We ran RPBE on a Si dangling bond bonded to two O atoms and one Si atom near the interface between SiO$_{2}$ and Si(110) (1.4 Å into the amorphous SiO2 from interface 1, total charge 0, reaction: Si-H + HCl → Si-Cl + H2) (remark: one path at one site in one model; not checked against measurements) and found that its relative energy of the initial configuration (zero: neutral passivated defect alone + gaseous HCl) is 1.10 eV, its transition-state energy E$_{TS}$ referenced to the isolated neutral passivated dangling bond and HCl(g) is 2.37 eV and its reaction energy from isolated reactants to isolated products is 0.12 eV.
When a Si₂Ge≡Ge• centre near the SiO$_{2}$/relaxed Si$_{0.5}$Ge$_{0.5}$(001) interface (0.5 Å into the Si0.5Ge0.5 from interface 2, total charge 0, reaction: Ge-H + HCl → Ge-Cl + H2) is calculated with r2SCAN (remark: one path at one site in one model; the start differs between HSE06 and r2SCAN; not checked against measurements), the relative energy of the initial configuration (zero: neutral passivated defect alone + gaseous HCl) is 0.96 eV.
We ran RPBE on an AsGaIn≡As• centre near the interface of Al$_{2}$O$_{3}$ on As-terminated In$_{0.5}$Ga$_{0.5}$As(001) (1.4 Å into the In0.5Ga0.5As from interface 2, the lower As-terminated (001) face of In0.5Ga0.5As against Al2O3, total charge 0, reaction: among the atoms of As-H + HCl, a step that breaks As-H, As-H and Ga-As and forms As-As and H-H) (remark: one path at one site in one model; not checked against measurements) and found that its relative energy of the initial configuration (zero: neutral passivated defect alone + gaseous HCl) is 0.20 eV and its energy of the final state with respect to the neutral passivated site alone and a free HCl molecule is 0.92 eV.